Computed values

PbSiGe6 in I-4, -1.5% biaxial strain in the (110) plane / GFN1-xTB (tight binding) / volume: 25.3 Å³/atom
Y3Co2Si3 in C2/m, no. 12 / r2SCAN / density: 5.136 g/cm³ / mean distance to the nearest neighbour: 2.530 Å / lattice constant a: 15.37 Å / lattice constant b: 3.994 Å / lattice constant c: 5.019 Å / β of the conventional cell: 100.4 °
pyrite-type lead dioxide, +1.5% [001] uniaxial strain / PBEsol / energy relative to the unstrained cell: 1.149 meV/atom / uniaxial stress, positive in tension: 1.988 GPa
Mg4Sn3S7 in Imm2, no. 44, pressure: 1 GPa / r²SCANh / volume: 20.6 Å³/atom
Rh2Pd3Pt3 in C222, no. 21 / PET-OMAD-S (machine-learned potential) / volume: 14.4 Å³/atom
Rb4MoS4 in P-43m, no. 215, applied [110]–[001] shear of +2.4% / PBEsol / net magnetic moment: 0.22 μB/atom
Rb5RhSO2 in P4/mmm, no. 123 / r2SCAN / net magnetic moment: 0.22 μB/atom
BaSrBi4O12 in C2/m, no. 12, +1.6% biaxial strain in (001), no Poisson relaxation / PET-OMat-S (machine-learned potential) / energy relative to the unstrained cell: 4.105 meV/atom / mean in-plane stress, positive in tension: 2.276 GPa